Crystal, Space group, Functional, Result, expt.
cubic Ca3AsN, -, r2SCAN, crystallographic density Dx 3.27 g/cm3; E_compound − E_competing phases 6 meV per atom; atomization energy per atom 4.08 eV per atom, -
VPt15Se16, "Fmm2, no. 42", r2SCAN, crystallographic density Dx 10.13 g/cm3; E_compound − E_competing phases 54 meV per atom; atomization energy per atom 4.46 eV per atom, -
W18RhZn17N36, "C2/m, no. 12", r²SCANh, crystallographic density Dx 11.84 g/cm3; E_compound − E_competing phases 76 meV per atom, -
SnCoAs, "P2_1/c, no. 14", r²SCAN+rVV10, crystallographic density Dx 7.92 g/cm3; E_compound − E_competing phases 48 meV per atom; atomization energy per atom 3.94 eV per atom; density of states at the Fermi level 0.47 per eV per atom, -
Ti3AuO, Pm-3m, r2SCAN, crystallographic density Dx 8.51 g/cm3; E_compound − E_competing phases -37 meV per atom; atomization energy per atom 5.46 eV per atom; density of states at the Fermi level 0.65 per eV per atom, -
Cd2AuK, "Cmcm, no. 63", r2SCAN, crystallographic density Dx 7.34 g/cm3; E_compound − E_competing phases 8 meV per atom; atomization energy per atom 1.85 eV per atom; density of states at the Fermi level 0.30 per eV per atom, -
Nb3SBr7, "P3m1, no. 156", r²SCAN+rVV10, crystallographic density Dx 5.22 g/cm3; E_compound − E_competing phases -52 meV per atom; atomization energy per atom 4.27 eV per atom, -
Ir3Mg, "Imm2, no. 44", r2SCAN, crystallographic density Dx 17.34 g/cm3; E_compound − E_competing phases -24 meV per atom; atomization energy per atom 6.05 eV per atom; density of states at the Fermi level 0.43 per eV per atom, -
Y5AsS4, Immm, r2SCAN, crystallographic density Dx 4.93 g/cm3; E_compound − E_competing phases 3 meV per atom; atomization energy per atom 5.71 eV per atom; density of states at the Fermi level 0.42 per eV per atom, -
MnF3, R-3c, r2SCAN, crystallographic density Dx 3.43 g/cm3; atomization energy per atom 4.31 eV per atom; density of states at the Fermi level 0.05 per eV per atom, "MnF3 (C2/c): cohesive energy 4.12 eV per atom (heats of formation); MnF3 (triclinic, distorted rhombohedral, P-1): density 3.66 g/cm³ (powder, X-ray diffraction)"
Co2NiS4, "Fd-3m, no. 227", r²SCAN+rVV10, crystallographic density Dx 5.09 g/cm3; E_compound − E_competing phases -5 meV per atom; atomization energy per atom 4.45 eV per atom; density of states at the Fermi level 0.41 per eV per atom, -
Hf2BN, "Cmcm, no. 63", r2SCAN, crystallographic density Dx 12.91 g/cm3; E_compound − E_competing phases 63 meV per atom; atomization energy per atom 7.27 eV per atom; density of states at the Fermi level 0.24 per eV per atom, -
Rb2CdGeSe4, I-42m, r2SCAN, crystallographic density Dx 4.65 g/cm3; E_compound − E_competing phases 4 meV per atom; atomization energy per atom 3.03 eV per atom, -
SrNaP, "P-62m, no. 189", r2SCAN, crystallographic density Dx 3.09 g/cm3; E_compound − E_competing phases -81 meV per atom; atomization energy per atom 3.07 eV per atom, -
BaGeAs2O8, "C2/m, no. 12", r2SCAN, crystallographic density Dx 4.82 g/cm3; E_compound − E_competing phases -2 meV per atom; atomization energy per atom 4.76 eV per atom, -
MgSc2Ge2, "P4/mbm, no. 127", r2SCAN, crystallographic density Dx 4.47 g/cm3; E_compound − E_competing phases -15 meV per atom; atomization energy per atom 4.27 eV per atom; density of states at the Fermi level 0.28 per eV per atom, -
CdAg2GeTe2S2, "C2, no. 5", r²SCAN+rVV10, crystallographic density Dx 5.63 g/cm3; E_compound − E_competing phases 37 meV per atom; atomization energy per atom 3.14 eV per atom, -
TlHg3, "Pm-3m, no. 221", r2SCAN, crystallographic density Dx 12.25 g/cm3; E_compound − E_competing phases -7 meV per atom; atomization energy per atom 0.90 eV per atom; density of states at the Fermi level 0.29 per eV per atom, -
NaZr2As3O12, "R-3c, no. 167", r2SCAN, crystallographic density Dx 3.66 g/cm3; E_compound − E_competing phases -33 meV per atom; atomization energy per atom 5.33 eV per atom, -
SmZn12, I4/mmm, r2SCAN, crystallographic density Dx 7.83 g/cm3; E_compound − E_competing phases 8 meV per atom; density of states at the Fermi level 0.18 per eV per atom, -
Ac5KSe8, "I-4, no. 82", r²SCAN+rVV10, crystallographic density Dx 7.25 g/cm3; E_compound − E_competing phases -28 meV per atom; atomization energy per atom 5.30 eV per atom, -
In4ZnP4S, "R3m, no. 160", r2SCAN, crystallographic density Dx 4.58 g/cm3; E_compound − E_competing phases 37 meV per atom; atomization energy per atom 3.22 eV per atom, -
TlSe-type GaInTe2, -, r2SCAN, crystallographic density Dx 5.90 g/cm3; E_compound − E_competing phases 103 meV per atom; atomization energy per atom 2.80 eV per atom, -
Zn4Rh4Ba3, "I-43m, no. 217", r2SCAN, crystallographic density Dx 7.35 g/cm3; E_compound − E_competing phases -26 meV per atom; atomization energy per atom 3.47 eV per atom; density of states at the Fermi level 0.07 per eV per atom, -
Zn4Se3S, "R3m, no. 160", r²SCAN+rVV10, crystallographic density Dx 5.09 g/cm3; E_compound − E_competing phases 9 meV per atom; atomization energy per atom 3.09 eV per atom, -
Zn3AuLa2, "Fmmm, no. 69", r2SCAN, crystallographic density Dx 8.07 g/cm3; E_compound − E_competing phases 15 meV per atom; atomization energy per atom 3.16 eV per atom; density of states at the Fermi level 0.77 per eV per atom, -
CaBa2SeO6, "Fm-3m, no. 225", r2SCAN, crystallographic density Dx 5.89 g/cm3; E_compound − E_competing phases -58 meV per atom; atomization energy per atom 4.95 eV per atom, -
LaBN2, "P-1, no. 2", r2SCAN, crystallographic density Dx 5.79 g/cm3; E_compound − E_competing phases -12 meV per atom; atomization energy per atom 6.48 eV per atom, -
CaMg4Zn, P63/mmc, r2SCAN, crystallographic density Dx 2.39 g/cm3; E_compound − E_competing phases 15 meV per atom; atomization energy per atom 1.83 eV per atom; density of states at the Fermi level 0.42 per eV per atom, -
Mg32GeSi15, "Im-3m, no. 229", r²SCANh, crystallographic density Dx 2.08 g/cm3; E_compound − E_competing phases 0 meV per atom, -
La27Ir17Si, P1, r2SCAN, crystallographic density Dx 9.68 g/cm3; E_compound − E_competing phases 28 meV per atom; atomization energy per atom 5.88 eV per atom; density of states at the Fermi level 0.78 per eV per atom, -
Sr2Ca2Bi2O, I4/mmm, r²SCAN+rVV10, crystallographic density Dx 5.78 g/cm3; E_compound − E_competing phases -55 meV per atom; atomization energy per atom 4.13 eV per atom, -